Calculated properties

Compound, Case, Functional, Remark, "Binding energy of occupied level 7, counted from the highest, with levels of like energy grouped [eV]", "Binding energy of occupied level 8, counted from the highest, with levels of like energy grouped [eV]", "Binding energy of occupied level 9, counted from the highest, with levels of like energy grouped [eV]", "Binding energy of occupied level 10, counted from the highest, with levels of like energy grouped [eV]", "Binding energy of occupied level 11, counted from the highest, with levels of like energy grouped [eV]", "Binding energy of occupied level 12, counted from the highest, with levels of like energy grouped [eV]"
gaseous W(CO)(NO), name: carbonyl(nitrosyl)tungsten, G0W0@ωB97X-D3(BJ)//ωB97X-D3(BJ), not checked against measurements, 14.5, 14.9, 15.0, 15.3, 15.4, 16.2
gaseous InFCl, name: chlorofluoroindium, G0W0@ωB97X-D3(BJ)//ωB97X-D3(BJ), not checked against measurements, 14.8, 15.4, 24.5, 26.0, 26.0, 26.2